DFT results

compound; space group; theory; remark; top zone-centre optical mode [1/cm]
WMn2; Fd-3m, No. 227; DFT-PBEsol; without LO-TO splitting; 330